Formula  Symmetry  Theory  Directionally averaged hole effective mass (harmonic mean) [m_0]
monoclinic GaVC₂  Cm  r2SCAN  2.987